At the ωB97X-D3(BJ) level, gaseous PdCp2 (name: bis(cyclopentadienyl)palladium) (remark: a ground state's spin is unsure) shows a Pd(center)–C(ligand) distance of 2.367 Å and a ∠(Cp_cent–Pd–Cp_cent) of 180 deg.